{"formula": "monoclinic Ge5C3", "sg": "Cm, No. 8", "xc": "DFT-r2SCAN", "DOS near EF (about ±0.2 eV) [states/eV per atom]": 0.100}